Calculated properties

Formula; System; Functional; Remark; Result
Ruddlesden-Popper Sr2TiO4 supercell (4 f.u.) in which Ba replaces 1 of the Sr atoms; P4mm, fully optimized at zero pressure, axes referred to the Ruddlesden-Popper aristotype, a ≤ b; PBEsol on r2SCAN+rVV10 geometries; not checked against measurements; "average BEC of Ti along a 6.99 e; average Z*bb(Ti) 6.99 e; mean Born effective charge Z*cc of Ti 5.14 e; average BEC of O along a -2.96 e; average Z*bb(O) -2.96 e; mean Born effective charge Z*cc of O -2.65 e"
perovskite SrTiO3 with 3 Ba for Sr in 4 formula units; lowest arrangement found, (001) film clamped to the lattice of SrMoO3, space group Pm, pseudocubic axes a ≤ b; PBEsol on r2SCAN+rVV10 geometries; "not checked against measurements; for one orientation of the dopants"; "average BEC of Ti along a 6.62 e; average Z*bb(Ti) 6.62 e; mean Born effective charge Z*cc of Ti 6.15 e; average BEC of O along a -3.12 e; average Z*bb(O) -3.12 e; mean Born effective charge Z*cc of O -2.97 e"
rutile TiO2 with 1 Sc for Ti and 1 interstitial H in 16 formula units; lowest arrangement found, stress-free, space group P1, the ideal rutile cell's axes a ≤ b; PBEsol on r2SCAN+rVV10 geometries; "not checked against measurements; the rutile cell can't hold a distortion that may lower it"; "average BEC of Ti along a 5.98 e; average Z*bb(Ti) 6.09 e; mean Born effective charge Z*cc of Ti 7.37 e; average BEC of Sc along a 4.49 e; average Z*bb(Sc) 4.62 e; mean Born effective charge Z*cc of Sc 4.97 e"
rutile TiO2; coherent (111) epilayer on RuO2, C2/m symmetry, axes referred to the ideal rutile cell, a ≤ b; PBEsol on r2SCAN+rVV10 geometries; not checked against measurements; "average BEC of Ti along a 6.22 e; average Z*bb(Ti) 6.22 e; mean Born effective charge Z*cc of Ti 7.44 e; average BEC of O along a -3.11 e; average Z*bb(O) -3.11 e; mean Born effective charge Z*cc of O -3.72 e"
(100)-oriented TiO2/ZrO2 superlattice in the rutile structure; alternating slabs of 1 and 3 cation planes, no applied stress, P2, directions indexed on the ideal rutile cell; PBEsol on r2SCAN+rVV10 geometries; not checked against measurements; "average BEC of Ti along a 5.06 e; average Z*bb(Ti) 5.47 e; mean Born effective charge Z*cc of Ti 5.32 e; average BEC of Zr along a 5.85 e; average Z*bb(Zr) 5.72 e; mean Born effective charge Z*cc of Zr 6.50 e"
rutile-phase TiO2 doped substitutionally with 1 Sr in place of Ti and interstitially with 2 H per 16 formula units; space group P1, lowest-energy configuration sampled, fully relaxed at zero pressure, a ≤ b in the parent rutile frame; PBEsol on r2SCAN+rVV10 geometries; "not checked against measurements; the rutile cell can't hold a distortion that may lower it"; "average BEC of Ti along a 5.81 e; average Z*bb(Ti) 5.86 e; mean Born effective charge Z*cc of Ti 7.00 e; average BEC of Sr along a 2.72 e; average Z*bb(Sr) 2.79 e; mean Born effective charge Z*cc of Sr 2.94 e"
rutile TiO2 with 1 In for Ti and 1 F for O in 8 formula units; lowest arrangement found, stress-free, space group Cm, the ideal rutile cell's axes a ≤ b; PBEsol on r2SCAN+rVV10 geometries; not checked against measurements; "average BEC of Ti along a 5.89 e; average Z*bb(Ti) 5.89 e; mean Born effective charge Z*cc of Ti 6.85 e; average BEC of In along a 3.70 e; average Z*bb(In) 3.70 e; mean Born effective charge Z*cc of In 4.12 e"
rutile TiO2 with 1 Ti replaced by Sn in a supercell of 8 formula units; (110)-oriented film, in-plane lattice fixed to that of SnO2, space group Cm (No. 8), axes as in undistorted rutile, chosen so that a ≤ b; PBEsol on r2SCAN+rVV10 geometries; not checked against measurements; "average BEC of Ti along a 5.57 e; average Z*bb(Ti) 5.57 e; mean Born effective charge Z*cc of Ti 6.23 e; average BEC of Sn along a 4.82 e; average Z*bb(Sn) 4.82 e; mean Born effective charge Z*cc of Sn 5.18 e"
TiO2:Y,F (rutile, 2 Y_Ti + 2 F_O in 8 f.u.); space group P1, lowest-energy configuration sampled, fully relaxed at zero pressure, a ≤ b in the parent rutile frame; PBEsol on r2SCAN+rVV10 geometries; "not checked against measurements; the rutile cell is partly reconstructed"; "average BEC of Ti along a 4.81 e; average Z*bb(Ti) 4.96 e; mean Born effective charge Z*cc of Ti 6.31 e; average BEC of Y along a 3.87 e; average Z*bb(Y) 4.33 e; mean Born effective charge Z*cc of Y 4.21 e"
rutile TiO2; (110) film at +3% biaxial strain, space group Ima2, the ideal rutile cell's axes a ≤ b; PBEsol on r2SCAN+rVV10 geometries; not checked against measurements; "average BEC of Ti along a 5.84 e; average Z*bb(Ti) 5.84 e; mean Born effective charge Z*cc of Ti 7.18 e; average BEC of O along a -2.92 e; average Z*bb(O) -2.92 e; mean Born effective charge Z*cc of O -3.59 e"
(Sc + V)-doped rutile TiO2 (8-f.u. cell, Ti sites substituted with 1 Sc and 1 V); space group P1, lowest-energy configuration sampled, fully relaxed at zero pressure, a ≤ b in the parent rutile frame; PBEsol on r2SCAN+rVV10 geometries; not checked against measurements; "average BEC of Ti along a 5.62 e; average Z*bb(Ti) 5.73 e; mean Born effective charge Z*cc of Ti 7.12 e; average BEC of V along a 6.21 e; average Z*bb(V) 5.07 e; mean Born effective charge Z*cc of V 6.62 e"
rutile TiO2 with 2 Ti replaced by Ge in a supercell of 8 formula units; one SQS realization, zero-stress geometry, s.g. Cm, axes in the parent rutile setting with a ≤ b; PBEsol on r2SCAN+rVV10 geometries; not checked against measurements; "average BEC of Ti along a 6.13 e; average Z*bb(Ti) 6.13 e; mean Born effective charge Z*cc of Ti 7.16 e; average BEC of Ge along a 4.60 e; average Z*bb(Ge) 4.60 e; mean Born effective charge Z*cc of Ge 5.39 e"